Computed values

V2TiZr2N5 (R3m), -1.5% uniaxial strain along [0001] by SG4 → density of states within about 0.2 eV of the Fermi level 0.505 states/eV per atom, energy relative to the unstrained cell 2.161 meV/atom, uniaxial stress, positive in tension -4.567 GPa
tetragonal SnPtS4 (P-4m2, #115) by r2SCAN meta-GGA → formation energy -0.50 eV per atom
triclinic C8H7BrO2 (P-1, #2), at 4 gigapascals by r2SCAN+D4 → electron effective mass 5.48 electron masses
monoclinic Ti4Ga2S (C2/m, #12), cell parameters taken from Zr4Ga2S by r2SCAN meta-GGA → calculated band gap 0.00 eV